Compound	Space group	Case	Theory	E(ε) − E(0) [meV/atom]	Shearing stress (τ) [GPa]
Ti$_3$SiO$_8$	Cmmm	applied [010]–[100] shear of +3.6%	RPBE	2.248	1.988